## tetragonal DyCu2Si2 (I4/mmm), uniaxial [001] strain of +1%
SevenNet-l3i5 (machine-learned potential) results
volume: 16 Å³ per atom

## Ru4NiCu3Al8 (Amm2), +0.5% biaxial strain in the (010) plane
r2SCAN results
density of states within about 0.4 eV of the Fermi level: 0.319 states/eV per atom
energy relative to the unstrained cell: 0.567 meV/atom
mean in-plane stress, positive in tension: 1.523 GPa

## trigonal TaO2 (P-3m1)
LDA results
formation energy: -2.7 eV per atom

## tetragonal Mo5W4Al (P4/mmm)
HSE06 results
elastic constant C33: 382.8 GPa
elastic constant C44: 83.20 GPa
Poisson's ratio (Hill average): 0.318
longitudinal speed of sound in a polycrystal: 5.598 km/s
transverse speed of sound in a polycrystal: 2.892 km/s
elastic Debye temperature: 386.6 K

## Co2Ag2Ru3 (Cm)
HSE06 results
remark: doubtful: it relaxed to a cell whose proportions differ from the given one's by over 8%
volume: 15 Å³ per atom

## Zr3S2Se2Te2 (P-3m1), -2% biaxial strain in the (0001) plane
r²SCAN+D3(BJ) results
density of states within about 0.2 eV of the Fermi level: 0.203 states/eV per atom
energy relative to the unstrained cell: 8.241 meV/atom
mean in-plane stress, positive in tension: -2.642 GPa

## orthorhombic InYO2 (Cccm)
r2SCAN results
volume: 15 Å³ per atom

## LaHfSbO6 (P312), +1% biaxial strain in the (11-20) plane
LAK results
onset of strong absorption (10 per μm): 5.113 eV
reflectance at 589 nm: 10.40 %
refractive index at 589 nm: 1.952
extinction coefficient at 589 nm: 0.000
refractive index at 193 nm: 2.325
extinction coefficient at 193 nm: 0.483

## tetragonal Sr2Zn3Al5 (P-4m2), -3% (110) biaxial strain
HSE06 results
remark: doubtful
density of states within about 0.2 eV of the Fermi level: 0.302 states/eV per atom

## monoclinic SnGeO2 (Pc), +1% (010) biaxial strain
mBJ results
onset of strong absorption (10 per μm): 3.380 eV
reflectance at 589 nm: 18.76 %
refractive index at 589 nm: 2.528
extinction coefficient at 589 nm: 0.000
refractive index at 193 nm: 1.641
extinction coefficient at 193 nm: 1.176

## orthorhombic Ge4S3Te (Amm2)
PET-MAD-S 1.6 (machine-learned potential) results
remark: without LO-TO splitting
highest zone-center phonon: 265 cm⁻¹

## ScAg5 (C2/m), +1% biaxial strain in the (010) plane
r2SCAN results
density of states within about 0.2 eV of the Fermi level: 0.454 states/eV per atom
energy relative to the unstrained cell: 0.403 meV/atom
mean in-plane stress, positive in tension: 0.352 GPa